According to rev-vdW-DF2, Si2Cl6 on Si-precovered (16.1 nm⁻²), Si-terminated CoSi2(111) (slab area 1.12 × 10⁻¹⁴ cm² per cell) has an internal Cl-Si bond length of the adsorbate of 2.05 Å and an internal Si-Si bond length of the adsorbate of 2.37 Å.